Calculated properties

Formula	Functional	Remark	Energy of the septet relative to the quintet [kJ/mol]
gaseous ReBr	ωB97M-V//PBE0-D3(BJ)	a ground state's spin is unsure	4.1